First-principles data

low-density a-InGaZnO4 model with ρ = 4.75 g·cm⁻³, O atom (neighbours Ga at 1.84 Å (which has 4 O), In at 2.16 Å (3 O), In at 2.19 Å (6 O); 2.89 Å from the defect) at an O vacancy (charge +1; the missing O was bonded to 2 In and 1 Zn; nearest metals In at 2.1 Å, Zn at 2.5 Å, In at 2.5 Å, Ga at 3.1 Å and Ga at 3.6 Å) by DFT (r2SCAN) (remark: a learned potential made the glass; this form is never the stable one in HSE06) => site-projected s spin magnetisation (PAW sphere) 0.011 electrons, p-orbital spin population in the atom's PAW sphere 0.053 electrons